Simulation summary

compound  symmetry  method  quadrupole coupling size (Ge) [MHz]  highest NQR line (Ge) [MHz]
tetragonal AcAg2Ge2  I4/mmm  r2SCAN  31.5  5.25